{"compound": "rocksalt manganese mononitride(210) slab", "space_group": "Fm-3m", "system": "top layer MnN, then MnN", "method": "DFT-r2SCAN", "isotropic surface stress f (tensile positive) [N/m]": 3.2}